Calculated properties

Pd₃Cu₃Au₂ (Cmmm, orthorhombic) / HSE06 hybrid DFT (remark: doubtful: it includes the strain energy of another functional's geometry) / energy relative to the composition-weighted average of Pd₃Cu₅ and Pd₃Au₅ in their Cmmm forms: -21.04 meV atom⁻¹